Relaxed structures from a DFT study of an N vacancy near the interface of Si3N4 on Si(111)

They can include metastable forms and reference structures, such as a clean host or a free molecule. Learned potentials proposed many of the starting structures, and made any amorphous part.

A periodic cell (H25N82Si172, net moment 1 μB), relaxed in HSE06:
279
Lattice="11.5491 0 0 0 13.3358 0 -0.9832 0.6514 26.3475" pbc="T T T"
Si 7.438 6.498 0.447
Si 1.614 3.39 0.493
Si 11.147 6.683 0.455
Si 3.613 6.916 0.565
Si 11.229 0.312 0.72
Si 5.286 3.597 0.699
Si 1.786 10.174 0.653
Si 5.696 10.199 0.706
Si 3.493 0.186 0.771
Si 9.325 10.231 0.93
Si 9.356 3.383 0.987
Si 7.498 0.184 1.14
Si 1.641 5.687 1.19
Si 11.319 8.993 1.266
Si 7.479 8.845 1.394
Si 5.447 5.759 1.525
Si 3.687 9.093 1.457
Si 1.575 12.392 1.487
Si 5.473 12.402 1.538
Si 3.489 2.385 1.568
Si 7.27 2.478 1.602
Si 9.332 5.662 1.585
Si 11.331 2.408 1.716
Si 9.439 12.421 1.8
Si 1.665 5.694 3.675
Si 11.322 9.014 3.724
Si 3.634 9.049 3.825
Si 7.447 8.981 3.799
Si 3.555 2.395 3.914
Si 7.388 2.424 3.943
Si 9.351 5.715 3.928
Si 5.512 5.75 3.891
Si 1.627 12.398 3.861
Si 5.484 12.41 3.882
Si 11.304 2.386 4.027
Si 9.425 12.398 4.083
Si 3.563 4.625 4.639
Si 1.683 7.903 4.556
Si 9.396 7.949 4.632
Si 3.568 11.272 4.609
Si 7.42 11.251 4.599
Si 1.668 1.26 4.746
Si 5.483 1.29 4.707
Si 7.417 4.63 4.72
Si 11.312 4.633 4.664
Si 5.525 7.953 4.694
Si 11.329 11.213 4.689
Si 9.329 1.313 4.758
Si 3.58 4.605 7.029
Si 11.282 4.613 7.034
Si 1.673 7.903 6.96
Si 9.37 7.939 7.001
Si -0.241 11.275 7.029
Si 3.584 11.277 6.955
Si 7.406 11.282 6.974
Si 1.671 1.278 7.093
Si 5.506 1.293 7.058
Si 9.331 1.296 7.111
Si 7.437 4.621 7.067
Si 5.514 7.95 7.053
Si 1.681 10.145 7.722
Si 9.343 10.178 7.716
Si -0.262 6.82 7.808
Si 3.593 6.81 7.821
Si 7.438 6.835 7.833
Si 5.492 10.188 7.799
Si -0.27 13.519 7.849
Si 3.603 13.474 7.798
Si 1.644 3.516 7.861
Si 5.522 3.516 7.87
Si 9.349 3.511 7.897
Si 7.399 13.493 7.869
Si 1.677 10.18 10.043
Si 9.339 10.182 10.039
Si 3.621 13.47 10.13
Si 1.633 3.529 10.24
Si -0.279 6.803 10.173
Si 3.61 6.784 10.192
Si 7.421 6.814 10.194
Si 5.487 10.191 10.16
Si -0.264 13.559 10.221
Si 5.556 3.516 10.259
Si 9.329 3.494 10.284
Si 7.39 13.49 10.263
Si -0.267 9.08 10.72
Si 3.597 2.365 10.841
Si 3.549 9.031 10.835
Si 7.433 9.066 10.843
Si 1.684 12.398 10.873
Si 9.362 12.372 10.884
Si 9.325 5.72 11.046
Si 1.661 5.762 11.038
Si -0.29 2.452 11.137
Si 5.532 5.724 11.136
Si 5.462 12.367 11.106
Si 7.428 2.349 11.181
Si -0.307 9.088 13.005
Si 3.586 2.373 13.138
Si 3.475 9.066 13.145
Si 7.377 9.098 13.158
Si 9.369 12.36 13.207
Si 1.662 12.458 13.206
Si 1.711 5.829 13.427
Si 9.217 5.76 13.428
Si 5.39 12.342 13.536
Si -0.305 2.601 13.577
Si 5.562 5.72 13.585
Si 7.437 2.32 13.655
Si 9.331 8.056 13.895
Si -0.214 11.272 13.894
Si 1.654 1.372 14.034
Si 5.421 8.093 14.002
Si 7.433 11.267 14.013
Si 3.589 4.504 14.094
Si 1.524 8.109 14.064
Si 3.396 11.145 14.165
Si 9.517 1.086 14.285
Si 5.303 1.228 14.339
Si -0.303 5.092 14.327
Si 7.461 4.565 14.598
H 7.615 11.074 15.483
N 9.693 8.293 15.583
N 5.391 8.735 15.613
N 0.167 11.302 15.627
N 1.959 1.448 15.741
N 3.525 3.883 15.694
H 7.14 2.033 15.816
N 1.056 8.548 15.766
N 3.03 10.515 15.82
N 9.841 13.633 15.861
N -0.309 6.005 15.952
H 9.308 9.125 16.013
N 4.78 1.239 16.072
H 6.163 8.424 16.194
Si 3.342 2.248 16.31
Si -0.391 7.752 16.298
Si 1.354 10.19 16.309
H 1.548 0.775 16.39
H -0.491 2.808 16.415
Si 4.308 9.595 16.627
Si -0.58 12.452 16.669
N 7.178 2.197 16.821
N 10.4 3.441 16.861
Si 7.068 3.915 17.133
Si 8.747 13.393 17.191
Si 4.025 4.401 17.277
Si -0.408 4.964 17.314
N 7.035 12.999 17.272
Si 5.93 1.128 17.386
N 5.637 4.611 17.51
H 8.394 7.297 17.523
H 3.231 7.644 17.511
H 3.534 12.413 17.587
H 2.003 5.335 17.739
N 5.233 10.566 17.697
N 9.673 11.955 17.665
N 3.675 8.516 17.786
N 0.655 13.089 17.758
N 3.278 2.879 17.892
N 2.96 5.542 18.042
N 10.856 8.219 18.008
N 1.008 10.438 18.016
Si 6.631 11.49 18.048
H 0.322 0.587 18.234
Si 9.642 2.777 18.256
N 9.346 1.102 18.41
N 8.207 3.777 18.519
Si 9.493 7.226 18.492
N 7.886 10.339 18.499
N 3.238 12.161 18.524
N 10.253 5.72 18.581
Si 1.568 11.957 18.721
N 5.128 1.415 19.014
Si 0.113 9.365 19.027
Si 9.261 11.22 19.12
H 0.204 3.379 19.199
Si 4.469 11.151 19.193
N 6.167 8.101 19.347
Si 4.468 8.381 19.288
H 10.075 5.189 19.43
H 7.319 1.076 19.545
Si 3.771 2.556 19.453
N -0.633 2.872 19.458
N 5.913 12.049 19.5
Si 7.406 9.216 19.643
Si 3.103 5.578 19.749
Si 8.688 0.675 19.925
H 1.72 1.559 19.95
N 8.531 7.717 19.974
N 10.367 10.171 19.995
Si 7.767 4.175 20.11
N 3.738 7.129 20.144
Si 5.586 13.57 20.171
N 4.066 4.149 20.282
N 6.594 5.408 20.28
N 1.205 9.003 20.341
N 4.148 9.802 20.268
N 8.598 12.33 20.288
N 2.462 1.977 20.5
N 1.566 6.106 20.549
Si 6.844 7 20.459
N 1.52 11.968 20.453
Si 2.228 7.688 20.823
H 9.092 7.853 20.823
N 9.249 4.483 20.928
Si 10.36 3.126 21.033
N 9.16 1.794 21.16
N 6.768 3.212 21.163
Si 5.511 4.398 21.215
N 7.246 9.903 21.183
N 4.377 12.937 21.262
Si 1.374 10.479 21.369
N 6.566 0.648 21.567
Si 2.779 12.498 21.628
Si 7.749 11.533 21.682
N 0.325 3.915 21.777
Si 10.225 10.106 21.769
Si 0.665 5.572 21.888
Si 7.602 1.956 21.955
Si 3.78 9.633 22.028
N 6.552 7.341 22.13
Si 2.094 1.956 22.212
N 2.754 10.921 22.336
N 2.731 8.252 22.377
Si 9.428 5.028 22.506
N 10.7 6.205 22.494
Si 6.627 8.966 22.521
N 0.158 10.434 22.512
N 9.129 11.17 22.58
Si 5.495 13.122 22.567
N 9.621 8.701 22.739
N 2.436 13.671 22.772
N 5.215 4.963 22.866
N 5.101 9.532 23.045
N 6.537 11.868 22.978
H 2.575 5.454 23.134
N 0.62 1.931 23.187
N 3.349 2.686 23.253
N 8.069 5.501 23.318
N 1.663 5.875 23.29
N 9.956 3.596 23.375
Si 6.474 6.102 23.381
Si 0.11 3.534 23.483
Si 10.482 7.472 23.634
N 7.803 1.919 23.655
Si 1.968 7.534 23.77
Si 8.916 9.926 23.77
Si 3.309 1.071 24.032
Si 4.41 3.845 24.005
N 4.973 13.892 24.01
N 0.423 8.203 24.12
N 7.303 9.525 24.058
Si 5.958 10.637 24.053
Si 0.191 9.938 24.169
Si 6.363 1.52 24.556
Si 9.128 2.667 24.574
Si 0.596 1.72 24.896
N 5.599 2.969 24.893
N 10.172 10.163 24.896
Si 8.366 5.699 24.998
H 3.889 7.981 24.962
H 2.028 11.175 24.966
N 6.745 6.447 25.145
N 9.692 6.871 25.119
N 0.63 3.495 25.16
H 6.282 3.64 25.238
N 2.957 7.639 25.169
H 4.959 12.232 25.204
N 10.357 1.472 25.342
H 3.405 5.58 25.313
N 1.133 10.815 25.267
H 10.134 11.084 25.311
N 2.168 0.998 25.383
N 3.893 4.696 25.387
N 5.077 11.231 25.366
N 8.558 4.034 25.586
H 7.68 13.32 25.603
H 8.147 11.265 25.839
N 7.086 0.762 25.856

A periodic cell (H25N82Si172, net moment 1 μB), relaxed in HSE06:
279
Lattice="11.5491 0 0 0 13.3358 0 -0.9832 0.6514 26.3475" pbc="T T T"
Si 1.609 3.395 0.485
Si 7.429 6.509 0.456
Si 11.137 6.681 0.463
Si 3.608 6.917 0.562
Si 1.784 10.177 0.646
Si 11.231 0.318 0.728
Si 5.277 3.597 0.711
Si 5.692 10.208 0.71
Si 3.492 0.193 0.776
Si 9.325 10.237 0.927
Si 9.342 3.387 1.008
Si 7.499 0.189 1.15
Si 1.639 5.688 1.189
Si 11.319 8.996 1.259
Si 7.479 8.855 1.393
Si 3.689 9.098 1.443
Si 5.442 5.762 1.527
Si 1.578 12.393 1.488
Si 5.473 12.409 1.545
Si 3.481 2.389 1.576
Si 7.261 2.479 1.617
Si 9.324 5.667 1.596
Si 11.33 2.416 1.717
Si 9.442 12.423 1.8
Si 1.685 5.695 3.671
Si 11.342 9.017 3.717
Si 7.466 8.99 3.796
Si 3.654 9.059 3.807
Si 3.57 2.397 3.921
Si 9.367 5.72 3.935
Si 5.527 5.755 3.89
Si 1.647 12.4 3.862
Si 5.502 12.418 3.888
Si 7.399 2.426 3.952
Si 11.322 2.389 4.027
Si 9.445 12.397 4.081
Si 1.714 7.911 4.536
Si 3.584 4.628 4.641
Si 9.416 7.956 4.625
Si 3.59 11.276 4.61
Si 7.44 11.258 4.606
Si 1.686 1.261 4.747
Si 5.499 1.295 4.719
Si 7.432 4.633 4.719
Si 11.333 4.635 4.658
Si 5.542 7.963 4.676
Si 11.351 11.212 4.686
Si 9.347 1.311 4.751
Si 1.73 7.913 6.932
Si -0.229 4.615 7.024
Si 3.62 4.608 7.03
Si 9.407 7.946 6.99
Si 5.547 7.963 7.029
Si -0.206 11.273 7.026
Si 3.62 11.28 6.957
Si 7.439 11.29 6.984
Si 1.704 1.277 7.092
Si 5.537 1.299 7.071
Si 9.362 1.291 7.1
Si 7.468 4.624 7.062
Si 1.719 10.146 7.718
Si 9.378 10.18 7.716
Si -0.201 6.835 7.758
Si 3.643 6.816 7.813
Si 7.464 6.847 7.802
Si 5.527 10.192 7.805
Si -0.237 13.516 7.84
Si 3.636 13.475 7.804
Si 1.684 3.516 7.853
Si 5.562 3.522 7.883
Si 9.385 3.505 7.871
Si 7.431 13.503 7.884
Si 1.727 10.178 10.041
Si 9.383 10.181 10.039
Si -0.186 6.823 10.103
Si 3.666 13.468 10.138
Si 1.689 3.523 10.228
Si 9.381 3.494 10.247
Si 3.693 6.786 10.187
Si 7.46 6.83 10.152
Si 5.536 10.194 10.17
Si -0.222 13.553 10.209
Si 5.615 3.523 10.278
Si 7.435 13.507 10.286
Si -0.217 9.08 10.715
Si 3.654 2.364 10.842
Si 3.599 9.028 10.841
Si 9.405 5.752 10.878
Si 7.482 9.065 10.85
Si 1.725 12.393 10.871
Si 9.405 12.372 10.881
Si 1.738 5.764 10.996
Si -0.243 2.446 11.106
Si 5.508 12.369 11.12
Si 7.494 2.373 11.215
Si 5.614 5.728 11.168
Si -0.243 9.073 13.004
Si 3.649 2.352 13.139
Si 9.361 5.747 13.209
Si 3.528 9.048 13.154
Si 7.449 9.065 13.171
Si 9.41 12.343 13.199
Si 1.701 12.439 13.204
Si 1.854 5.819 13.374
Si -0.252 2.562 13.532
Si 5.438 12.322 13.556
Si 7.535 2.345 13.72
Si 5.698 5.722 13.65
Si 9.415 7.997 13.867
Si -0.177 11.251 13.889
Si 1.7 1.35 14.011
Si 5.479 8.089 14.024
Si 7.486 11.24 14.018
Si 3.702 4.479 14.101
Si 1.577 8.073 14.066
Si -0.172 5.046 14.161
Si 3.421 11.126 14.174
Si 9.562 1.059 14.293
Si 5.348 1.215 14.362
Si 7.747 4.642 14.637
H 7.676 11.062 15.49
N 9.74 8.175 15.591
N 5.422 8.749 15.626
N 0.151 11.227 15.631
N 1.949 1.423 15.724
N 3.508 3.857 15.692
N -0.402 5.878 15.791
N 1.089 8.448 15.787
N 3.016 10.477 15.817
H 7.067 2.107 15.859
H 9.47 9.096 15.922
N 9.849 13.585 15.862
N 4.757 1.202 16.079
H 6.203 8.47 16.213
Si 3.324 2.217 16.309
H 10.835 3.069 16.286
Si 9.649 5.103 16.294
Si -0.339 7.592 16.295
Si 1.345 10.12 16.319
H 1.534 0.74 16.358
Si 4.31 9.585 16.629
N 10.01 3.458 16.725
Si -0.584 12.399 16.667
N 7.085 2.222 16.87
Si 8.755 13.366 17.198
Si 6.931 3.898 17.268
Si 3.924 4.386 17.287
N 7.029 13.004 17.279
Si 5.892 1.105 17.405
H 3.202 7.646 17.497
H 8.22 8.345 17.51
N 5.522 4.65 17.576
H 3.497 12.39 17.579
H 1.891 5.42 17.701
N 9.156 5.95 17.697
N 5.218 10.567 17.701
N 9.669 11.934 17.684
N 0.651 13.047 17.736
N 3.659 8.508 17.779
N 3.221 2.851 17.893
N 2.84 5.514 18.041
N 10.872 8.079 18.032
N 0.975 10.391 18.021
Si 6.601 11.511 18.061
H 0.344 0.569 18.185
Si 9.542 2.793 18.217
Si 9.206 7.54 18.211
N 9.335 1.105 18.404
H 8.796 5.28 18.373
N 3.206 12.135 18.516
N 8.09 3.713 18.627
N 7.84 10.4 18.556
Si 1.541 11.924 18.721
N 5.09 1.418 19.033
H -0.019 3.732 19.039
Si 0.077 9.308 19.029
Si 4.441 11.144 19.19
Si 9.241 11.231 19.151
N -0.673 3.012 19.317
Si 4.424 8.376 19.293
N 6.117 8.119 19.362
H 7.298 1.088 19.538
Si 3.723 2.543 19.459
N 5.866 12.068 19.501
Si 3.035 5.572 19.744
Si 7.35 9.246 19.663
Si 8.669 0.698 19.921
H 1.568 1.863 19.936
N 8.458 7.729 19.896
N 10.329 10.134 19.991
N 3.686 7.116 20.13
Si 7.717 4.181 20.209
Si 5.559 13.58 20.19
N 4.015 4.154 20.276
N 6.541 5.416 20.304
N 1.173 8.99 20.348
N 4.11 9.8 20.269
N 8.601 12.357 20.316
N 2.405 1.96 20.504
N 1.505 6.11 20.538
Si 6.814 7.012 20.456
N 1.498 11.955 20.453
H 9.125 7.782 20.667
Si 2.191 7.681 20.829
Si 10.336 3.216 20.913
N 9.216 4.549 20.931
N 9.15 1.862 21.116
N 6.713 3.231 21.243
Si 5.447 4.418 21.236
N 7.217 9.925 21.203
N 4.359 12.96 21.289
Si 1.351 10.471 21.369
N 6.568 0.652 21.57
Si 2.756 12.499 21.632
N 0.261 3.92 21.746
Si 7.74 11.55 21.703
Si 10.198 10.078 21.776
Si 0.619 5.574 21.885
Si 7.598 1.971 21.97
Si 3.757 9.631 22.036
N 6.539 7.353 22.133
Si 2.076 1.938 22.219
N 2.729 10.918 22.338
N 2.713 8.243 22.378
Si 9.404 5.035 22.529
N 10.676 6.211 22.514
Si 6.611 8.975 22.535
N 0.135 10.415 22.51
N 9.12 11.163 22.588
Si 5.491 13.138 22.582
N 9.594 8.695 22.76
N 2.422 13.663 22.79
N 5.16 4.997 22.88
N 6.529 11.883 22.995
H 2.557 5.452 23.099
N 5.081 9.543 23.052
N 0.607 1.941 23.186
N 3.341 2.682 23.25
N 8.033 5.499 23.332
N 1.642 5.863 23.272
N 9.934 3.637 23.429
Si 6.446 6.117 23.388
Si 0.075 3.534 23.469
N 7.813 1.909 23.663
Si 10.46 7.471 23.652
Si 1.947 7.521 23.771
Si 8.899 9.927 23.785
Si 3.304 1.075 24.04
Si 4.387 3.85 24.012
N 4.97 13.906 24.025
N 0.406 8.196 24.132
N 7.283 9.534 24.072
Si 5.941 10.648 24.061
Si 0.176 9.932 24.17
Si 6.363 1.535 24.564
Si 9.119 2.68 24.598
Si 0.594 1.737 24.899
N 5.604 2.99 24.878
H 3.879 7.949 24.949
N 10.162 10.164 24.905
Si 8.338 5.699 25.01
H 2.018 11.174 24.951
N 9.669 6.868 25.133
N 0.627 3.506 25.15
H 6.284 3.664 25.223
N 6.722 6.46 25.155
N 2.943 7.624 25.164
H 4.957 12.25 25.215
H 3.366 5.56 25.329
N 1.124 10.816 25.258
H 10.131 11.089 25.314
N 2.164 1.011 25.389
N 10.357 1.484 25.353
N 3.866 4.683 25.402
N 5.064 11.247 25.373
N 8.52 4.036 25.61
H 7.684 13.344 25.608
H 8.147 11.276 25.838
N 7.087 0.783 25.866

A periodic cell (H25N82Si172, charge -1), relaxed in HSE06:
279
Lattice="11.5491 0 0 0 13.3358 0 -0.9832 0.6514 26.3475" pbc="T T T"
Si 7.412 6.498 0.445
Si 1.591 3.395 0.492
Si 11.12 6.68 0.458
Si 3.592 6.918 0.565
Si 11.206 0.319 0.712
Si 5.263 3.597 0.682
Si 1.768 10.176 0.653
Si 5.676 10.207 0.707
Si 3.468 0.19 0.77
Si 9.299 10.228 0.928
Si 9.326 3.391 0.992
Si 7.48 0.187 1.127
Si 1.619 5.687 1.19
Si 11.296 8.99 1.241
Si 7.454 8.84 1.389
Si 5.423 5.753 1.521
Si 3.668 9.093 1.457
Si 1.553 12.39 1.486
Si 5.452 12.404 1.541
Si 3.469 2.386 1.563
Si 7.242 2.475 1.598
Si 9.305 5.664 1.593
Si 11.304 2.41 1.713
Si 9.417 12.417 1.79
Si 1.647 5.667 3.672
Si 11.301 8.976 3.702
Si 3.612 9.022 3.821
Si 7.426 8.953 3.794
Si 3.54 2.369 3.908
Si 7.366 2.397 3.936
Si 5.491 5.725 3.884
Si 9.33 5.689 3.931
Si 1.612 12.367 3.862
Si 5.467 12.383 3.885
Si 11.285 2.361 4.023
Si 9.409 12.368 4.073
Si 3.546 4.596 4.634
Si 1.661 7.873 4.551
Si 9.376 7.92 4.63
Si 3.554 11.238 4.621
Si 7.406 11.218 4.599
Si 1.652 1.231 4.737
Si 5.465 1.261 4.707
Si 9.308 1.282 4.746
Si 7.394 4.6 4.714
Si 11.293 4.606 4.664
Si 5.501 7.926 4.687
Si 11.31 11.165 4.668
Si 3.567 4.559 7.02
Si 11.266 4.568 7.034
Si 1.655 7.85 6.954
Si 5.49 7.905 7.043
Si 9.351 7.887 6.998
Si -0.256 11.197 7.004
Si 3.578 11.218 6.973
Si 7.4 11.227 6.976
Si 1.659 1.226 7.082
Si 5.493 1.245 7.056
Si 9.316 1.246 7.094
Si 7.416 4.576 7.058
Si 1.667 10.083 7.731
Si 9.331 10.115 7.732
Si 1.634 3.467 7.85
Si -0.28 6.773 7.816
Si 3.573 6.76 7.821
Si 7.409 6.793 7.816
Si 5.496 10.13 7.823
Si -0.286 13.437 7.788
Si 3.591 13.421 7.794
Si 5.507 3.467 7.867
Si 9.327 3.463 7.881
Si 7.388 13.439 7.858
Si 1.669 10.095 10.059
Si 9.329 10.095 10.063
Si -0.276 13.433 10.136
Si 3.617 13.401 10.124
Si 1.627 3.464 10.223
Si -0.293 6.731 10.184
Si 3.581 6.713 10.192
Si 7.383 6.754 10.17
Si 5.509 10.112 10.195
Si 7.385 13.421 10.248
Si 9.309 3.429 10.262
Si 5.543 3.454 10.254
Si 3.588 2.295 10.829
Si -0.278 8.999 10.771
Si 3.558 8.96 10.841
Si 1.678 12.318 10.848
Si 7.45 8.97 10.924
Si 9.351 12.29 10.876
Si -0.301 2.302 10.989
Si 9.277 5.669 11.01
Si 1.643 5.691 11.074
Si 5.506 5.663 11.134
Si 5.465 12.301 11.101
Si 7.415 2.276 11.166
Si 3.596 2.301 13.125
Si -0.251 9.014 13.072
Si 3.532 8.982 13.149
Si 9.351 12.248 13.2
Si 1.686 12.361 13.18
Si 7.479 8.937 13.274
Si -0.323 2.304 13.351
Si 9.216 5.59 13.377
Si 1.608 5.706 13.478
Si 5.418 12.263 13.525
Si 7.416 2.237 13.638
Si 5.52 5.646 13.583
Si -0.204 11.222 13.908
Si 1.682 1.261 13.99
Si -0.378 4.566 14.037
Si 9.481 7.846 13.997
Si 7.446 11.145 14.037
Si 3.536 4.437 14.086
Si 1.598 8.029 14.091
Si 5.455 8.017 14.054
Si 3.429 11.086 14.147
Si 9.472 0.969 14.254
Si 5.301 1.152 14.351
Si 7.414 4.477 14.565
H 7.627 11.05 15.514
N 0.157 11.282 15.646
N 1.953 1.394 15.695
N 3.509 3.828 15.683
N 10.031 8.108 15.723
N 5.373 8.697 15.651
H 7.16 1.986 15.833
N 1.284 8.614 15.778
H 10.15 9.122 15.788
N 3.085 10.606 15.835
N 9.831 13.617 15.86
N 4.77 1.198 16.079
Si 3.32 2.206 16.305
H -0.551 2.704 16.335
Si 10.77 5.014 16.308
H 6.093 8.341 16.277
Si 1.422 10.255 16.34
H 1.53 0.737 16.354
N 0.559 6.003 16.555
Si 0.198 7.592 16.573
Si 4.322 9.628 16.651
Si -0.589 12.45 16.689
N 7.174 2.167 16.835
N 10.419 3.388 16.803
N 9.436 5.915 17.037
Si 7.029 3.882 17.101
Si 8.749 13.43 17.218
Si 3.975 4.369 17.271
Si 9.407 7.582 17.349
N 7.042 13.006 17.306
Si 5.916 1.112 17.403
N 5.598 4.549 17.492
H 3.257 7.683 17.499
H 8.08 8.162 17.467
H 2.037 5.644 17.567
H 3.527 12.448 17.606
H 8.896 5.347 17.686
N 5.236 10.601 17.716
N 9.673 11.992 17.705
N 0.661 13.107 17.745
N 3.644 8.571 17.802
N 3.23 2.84 17.884
N 2.954 5.525 18.032
N -0.615 8.221 18.018
N 1.009 10.471 18.041
Si 6.635 11.505 18.098
H 0.362 0.635 18.187
Si 9.678 2.845 18.233
N 9.369 1.163 18.415
N 8.226 3.856 18.476
N 3.232 12.194 18.542
N 7.878 10.383 18.56
Si 1.563 11.992 18.742
N 5.112 1.433 19.022
H 0.094 3.682 19.15
Si 0.077 9.393 19.061
Si 4.457 11.179 19.21
Si 9.243 11.26 19.161
Si 4.438 8.421 19.311
N -0.601 2.993 19.408
N 6.107 8.163 19.365
Si 3.737 2.561 19.451
N 5.895 12.082 19.531
H 7.331 1.133 19.56
Si 3.066 5.606 19.723
Si 7.434 9.196 19.682
Si 8.704 0.73 19.929
H 1.574 1.908 19.929
N 8.377 7.731 19.974
N 10.349 10.208 20.02
Si 7.767 4.267 20.083
N 3.683 7.161 20.137
Si 5.566 13.602 20.19
N 4.04 4.169 20.254
N 6.553 5.456 20.266
N 4.098 9.845 20.284
N 8.596 12.389 20.319
N 1.178 9.039 20.363
N 2.412 1.984 20.5
N 1.52 6.137 20.538
Si 6.841 7.052 20.457
N 1.498 12 20.47
H 9.149 7.725 20.626
Si 2.192 7.715 20.83
N 9.241 4.563 20.907
Si 10.349 3.222 20.97
N 9.18 1.864 21.148
N 6.777 3.259 21.119
Si 5.495 4.427 21.181
N 7.214 9.957 21.207
N 4.356 12.984 21.286
Si 1.348 10.511 21.386
N 6.542 0.709 21.577
Si 2.756 12.531 21.638
Si 7.733 11.561 21.701
N 0.294 3.949 21.776
Si 10.193 10.112 21.79
Si 7.601 2.015 21.933
Si 0.632 5.608 21.885
Si 3.752 9.671 22.041
Si 2.064 1.971 22.212
N 6.469 7.372 22.151
N 2.706 8.281 22.388
N 2.724 10.957 22.358
Si 9.399 5.072 22.496
N 10.68 6.238 22.514
Si 6.601 8.996 22.527
N 0.131 10.45 22.528
N 9.114 11.198 22.603
Si 5.485 13.168 22.58
N 9.6 8.732 22.786
N 2.41 13.696 22.787
N 5.191 4.968 22.85
N 6.532 11.925 23.005
H 2.561 5.495 23.103
N 5.074 9.586 23.054
N 0.593 1.962 23.187
N 3.324 2.705 23.254
N 8.032 5.53 23.312
N 1.645 5.9 23.282
N 9.931 3.663 23.407
Si 6.433 6.133 23.366
Si 0.076 3.563 23.478
N 7.787 1.963 23.642
Si 10.456 7.496 23.651
Si 1.943 7.557 23.773
Si 8.889 9.958 23.794
Si 3.289 1.099 24.036
Si 4.39 3.865 23.989
N 4.953 13.927 24.027
N 7.274 9.559 24.079
Si 5.94 10.678 24.057
N 0.398 8.219 24.151
Si 0.162 9.955 24.179
Si 6.35 1.557 24.549
Si 9.105 2.705 24.571
Si 0.575 1.746 24.891
N 5.585 3.003 24.895
N 10.151 10.205 24.925
Si 8.33 5.715 24.988
H 3.871 7.982 24.965
H 2.013 11.183 24.965
N 6.71 6.456 25.15
N 9.66 6.879 25.132
N 0.61 3.516 25.162
H 6.272 3.682 25.214
N 2.936 7.648 25.174
H 4.931 12.264 25.221
N 10.336 1.495 25.342
H 3.357 5.58 25.31
N 1.119 10.826 25.273
H 10.128 11.142 25.308
N 2.143 1.018 25.387
N 3.863 4.706 25.379
N 5.06 11.264 25.38
N 8.516 4.054 25.596
H 7.654 13.338 25.58
N 7.079 0.791 25.847
H 8.108 11.268 25.844
